PBE0-D3(BJ)//ωB97X-D3(BJ) predicts that the gas-phase dissociative electron attachment e⁻ + ZnEtPh → ZnPh + C2H5⁻ (remark: not checked against measurements) has a thermochemical threshold Eth(0 K) of 3.13 eV.